{"compound": "Na3HF2(100) surface", "space_group": "C2/m, no. 12", "system": "thickness t = 5.0 Å", "method": "PBE", "theoretical band gap [eV]": 3.22}
{"compound": "Li2GaPTe", "space_group": "P4/mmm", "method": "PET-OMAD-S (machine-learned potential)", "volume [Å³ per atom]": 19.6}
{"compound": "HfZrN2I2", "space_group": "R3m, no. 160", "method": "PBE", "theoretical widest gap near the Fermi level [eV]": 0.786, "theoretical gap between filled and empty levels [eV]": 0.786}
{"compound": "SnGe2", "space_group": "P3m1, no. 156", "system": "As substitutional on Ge (next to 3 Ge and 1 Sn), sublattice concentration 1/16", "method": "r²SCAN+SOC", "density of states within about 0.4 eV of the Fermi level [states/eV per atom]": 0.117}
{"compound": "tetradymite-type Sb2SeTe2", "space_group": "R-3m", "system": "sheet, 1 layer", "method": "PW91", "electron affinity [eV]": 4.25}
{"compound": "Cd2PbO4", "space_group": "Fd-3m, no. 227", "method": "LDA", "energy of formation [eV per atom]": -1.21}
{"compound": "HfTaCr4N6", "space_group": "P3m1, no. 156", "method": "HSEsol", "remark": "not the ground state", "largest spin moment on one atom [μB]": 2.463}
{"compound": "antiperovskite Na3OCl", "system": "Li substitutional on Na, sublattice concentration 1/24", "method": "LAK", "theoretical widest gap near the Fermi level [eV]": 2.685, "theoretical gap between filled and empty levels [eV]": 2.685}